r2SCAN predicts that Hf$_5$ZrN$_6$ [#164] has an enthalpy of formation of -1.8 eV per atom.
PBEsol gives Ta$_4$NbC$_4$ [#87] an enthalpy of formation of -0.7 eV per atom.
r²SCAN+rVV10 gives Ag$_3$Sb$_4$Te$_8$ [#166] an enthalpy of formation of -0.1 eV per atom.
r²SCAN+rVV10 gives wurtzite MgS [P63mc] an enthalpy of formation of -1.7 eV per atom. Experimentally, MgS (niningerite, Fm-3m) has a formation enthalpy of -348 kJ/mol, or -1.8 eV/atom (298.15 K).
r2SCAN gives Hf$_3$Os$_3$GeSb$_2$ [#189] an enthalpy of formation of -0.4 eV per atom.
r²SCAN+rVV10 predicts that CaIn$_3$ [#221] has an enthalpy of formation of -0.4 eV per atom.
r2SCAN predicts that Zr4ZnC2 [Cmcm] has an enthalpy of formation of -0.7 eV per atom.
r2SCAN gives Y$_{12}$Ni$_6$Ge [#204] an enthalpy of formation of -0.3 eV per atom.
r2SCAN gives TaCoSr4O8 [Cmmm, no. 65] an enthalpy of formation of -2.9 eV per atom.
r²SCAN+rVV10 gives NaScP$_2$O$_7$ (sodium scandium diphosphate) [#14] an enthalpy of formation of -2.9 eV per atom.
r2SCAN predicts that LaZnGa3 [I4mm] has an enthalpy of formation of -0.6 eV per atom.
r²SCAN+rVV10 predicts that orthorhombic bismuth chromite has an enthalpy of formation of -1.9 eV per atom.